First-principles data

an unsupported 6-cation-layer (111) slab cleaved from ferroelectric o-Hf0.5Zr0.5O2 (Pca21) (polar axis c, Hf and Zr in alternate planes, with 1 × (OH⁻ added on the positive face and H⁺ added on the negative face), doped with 2 N for O and 1 O vacancy per 45 Å² cell, dopants in the outermost cation layer at the polarization's positive face) was studied in r2SCAN+rVV10 (remark: this method missed its lab check; includes a lasting rearrangement of the host), where its segregation energy relative to the middle of the film (negative if favorable) equals -1.029 eV per N.

an unsupported 6-cation-layer (001) slab cleaved from ferroelectric o-ZrO2 (Pca21) (polar axis c, 1×2 cell, with 2 × (OH⁻ added on the positive face and H⁺ added on the negative face), doped with 1 N for O and 1 F for O per 53 Å² cell, dopants in the outermost cation layer at the polarization's negative face) was studied in r2SCAN+rVV10 (remark: this method missed its lab check), where its segregation energy relative to the middle of the film (negative if favorable) equals -1.534 eV per N.